DFT results

With r2SCAN+SOC, we obtain for ordered GeS0.5Te0.5 (space group I-42d, No. 122) a DOS within ~0.2 eV of EF of 0.367 states/eV per atom. With r²SCAN, we obtain for Ag2Al2SeS3 (space group C2, No. 5) an electron band mass of 0.22 m₀. Calculations on Mg2Cd2SeTe3 (space group Amm2, No. 38) with GGA-PBEsol (remark: doubtful) yield a direction-averaged optical dielectric constant of 6.822, a mean phonon thermal conductivity κph at a temperature of 300 K of 4.177 W/(m·K), an average κL at room temperature (isotopically pure) of 4.259 W/(m·K) and a directionally averaged long-wavelength refractive index of 2.612. With r²SCAN, we obtain for PbZnSe2 (space group P63mc, No. 186) an electron band mass of 1.05 m₀.